r2SCAN+rVV10 gives NpTl3Sb3S8 (R-3m, rhombohedral) a me* (∥ ab) of 0.21 m₀ and a conduction-band effective mass along c of 0.22 m₀.
DFT (r2SCAN) predicts that BaCu8Zn4 (I4/mmm) has a mean Bader atomic volume of barium of 23.8 Å³, a mean Bader atomic volume of copper of 14.4 Å³ and a mean Bader atomic volume of zinc of 13.9 Å³.
r2SCAN+rVV10 gives C14H14O2Se (P-1, triclinic) an occupation n_4p per Se atom of 3.9 and a normalized first moment of the occupied Se 4p projected density of states about the VBM of -2.76 eV.
DFT (r2SCAN) gives KCe2PaO8 (P2/m, monoclinic) an energy above hull (E_hull) of 74 meV per atom, an energy of cohesion of 6.35 eV/atom, a ρ of 6.54 g/cm³ and an E_form (SOC) of -3.201 eV/atom.
r2SCAN+rVV10 gives BiP (C2/m, monoclinic) a plasma frequency ωp of 4.55 eV, a r.m.s. Fermi speed of 13.0 ×10⁵ m/s, an interconnect figure of merit ρλ of 31.6 ×10⁻¹⁶ Ω m², a lowest Drude plasma frequency of 0.77 eV, a Drude plasma energy (maximum over directions) of 7.76 eV and a ρ × λ (best axis) of 10.9 ×10⁻¹⁶ Ω m².
r2SCAN+rVV10 predicts that C6H7Br2N (P2_1/c, monoclinic) has a nearest-neighbour H–N distance of 1.05 Å, a nearest-neighbour C–H distance of 1.08 Å, a dNN(C–C) of 1.38 Å, a nearest-neighbour C–Br distance of 1.99 Å and a nearest-neighbour H–Br distance of 2.13 Å.
DFT (r2SCAN) predicts that Ti3TaMn2 (P4/mmm) has an occupation n_3d per Ti atom of 2.9, a barycentre of the filled part of the Ti 3d band referenced to the Fermi energy of -1.66 eV, an occupation n_5d per Ta atom of 4.2, a barycentre of the filled part of the Ta 5d band referenced to the Fermi energy of -1.69 eV, an occupation n_3d per Mn atom of 6.0 and a barycentre of the filled part of the Mn 3d band referenced to the Fermi energy of -1.59 eV.
DFT (r2SCAN) gives Y5Ge2B8 (P4/mbm, tetragonal) an electronic density of states at the Fermi level N(EF) of 0.28 per eV per atom.